DFT-PBE predicts that Hf2WO7 in P-1 has a ρ_calc of 8.53 g/cm^3, an energy relative to the most stable decomposition products of 41 meV atom⁻¹ and a cohesive energy of 7.21 eV/atom.
r2SCAN+rVV10 predicts that RbNaNi₂F₆ in Amm2, No. 38 has a total magnetic moment per atom of 0.00 μ_B/atom.
r2SCAN+U gives Ba₂FeSbO₆ in Fm-3m, No. 225 a mean atomic volume of 13.3 Å³ per atom.
DFT-HSE06 predicts that W₂O₄NCl in Pm, No. 6 has a theoretical lowest direct bandgap of 2.51 eV.
DFT-r2SCAN gives LiCo₃Rh₄ in P4/mmm, No. 123 an energy relative to the most stable decomposition products of 28 meV atom⁻¹, a cohesive energy of 4.73 eV/atom and a N(EF) of 0.57 per eV per atom.
r2SCAN+U gives La₄Cr₂O₄I₉ in C2/m, No. 12 (remark: the magnetic order is undecided) a largest local moment of 3.56 Bohr magnetons, a saturation magnetic polarisation Js of 0.00 T and an E(lowest non-FM order) − E(FM) of 0.0 meV per magnetic atom.
DFT-r2SCAN gives EuMo2Al4 in I4/mmm a ΔHf of -0.30 eV/atom.
r2SCAN+U gives KCrF3 in P4/mmm a ρ_calc of 3.39 g/cm^3 and an energy relative to the most stable decomposition products of 72 meV atom⁻¹.